Calculated properties

DFT-PBEsol run on W4N3 in I4/mmm finished: average DOS within approximately ±0.2 eV of the Fermi level = 0.668 states/eV per atom
SCAN run on Fe2Au3Ni3 in No. 115 finished: average DOS within approximately ±0.2 eV of the Fermi level = 0.838 states/eV per atom, spin polarization ratio near the Fermi energy = -68.25 %, maximum local spin moment = 3.359 μB
DFT-PBEsol run on copper disulfide in No. 58 finished: average DOS within approximately ±0.2 eV of the Fermi level = 0.437 states/eV per atom
DFT-PBEsol run on ZrWN2 in P4/mmm finished: average DOS within approximately ±0.2 eV of the Fermi level = 0.508 states/eV per atom